Simulation summary

Q: What does r²SCAN give for an O atom (bonded to 1 In and 2 Ga at 1.86 to 2.21 Å) in a-InGaZnO4 (quenched sample no. 1, free of defects) (remark: such values missed their lab check; a learned potential made the glass)?
A: The oxygen-17 quadrupolar coupling C_Q is 4.86 MHz and the η (EFG) is 0.36.